Calculated properties

| Compound | Symmetry | System | Functional | Result |
|---|---|---|---|---|
| rhombohedral Ti3MgO6 | R3 | spin-unpolarized | r2SCAN meta-GGA | ΔHf -3.2 eV per atom |
| cubic Hf2CN | Fd-3m | - | r2SCAN meta-GGA | density ρ 13.19 g/cc; E_hull (compound itself excluded from the hull) 8 meV per atom; cohesive energy 7.84 eV per atom; density of states at the Fermi energy 0.22 per eV per atom |